First-principles data

Mg2Co3In (Cmmm), on the lattice of Mg2Rh3In
functional: r2SCAN
net magnetic moment: 0.8 μB/atom

PbAt₂ (P6₃mc), -1.2% [112̄0] uniaxial strain
functional: r2SCAN+rVV10
energy relative to the unstrained cell: 0.402 meV/atom
uniaxial stress, positive in tension: -0.244 GPa

CrNi₂Ag (P4/mmm), under 2.5 GPa pressure
functional: r2SCAN
volume: 12 Å³/atom

GaAl₂P₂Sb (I4̄m2), under 4 GPa pressure
functional: TM
volume: 22 Å³/atom

Cs₄AuLiAs₂ (C2/m)
functional: PBEsol+D3(BJ)
volume: 32 Å³/atom

Mo₂CrS₂Se₄ (P3m1), (0001) plane strained biaxially by -1%
functional: LDA+U
remark: not the ground state; doubtful
volume: 18 Å³/atom

ZnCdSi2Ge2O10 (C2)
functional: PBEsol
highest zone-centre vibration of the computed cell: 900.7 cm⁻¹

Zr₄AgZn (P4/mmm), keeping the Ti₄AgZn lattice
functional: HSE06
calculated band gap: 0.0 eV

YGa₄BN₆ (P3m1)
functional: DD-PBE0
calculated band gap: 2.8 eV

mercurous fluoride (I4/mmm)
functional: r2SCAN+rVV10
lattice constant a: 3.594 Å
lattice constant c: 11.01 Å
density: 10.25 g/cm³
observed: a = 3.673, c = 10.884 Å, density = 8.73 g/cm³

bismuth oxysulfide (P3̄m1), (0001) plane strained biaxially by -1%
functional: HSE06
calculated band gap: 2.4 eV

Rb₂TlInO₄ (P2/m)
functional: r2SCAN
formation energy: -1.4 eV/atom